Calculated properties

isolated Co adatom on Co(0001) with in-surface Mg at a concentration of 1/4 ML by RPBE (remark: the added element's arrangement is assumed) => distance to the nearest Co atom (at the easiest hop's saddle) 2.16 Å, height above the clean surface's outermost atom (at the easiest hop's saddle) 1.11 Å, Bader charge (at the easiest hop's saddle) -0.38 e, magnitude of its Hirshfeld spin moment (at the easiest hop's saddle) 2.04 μB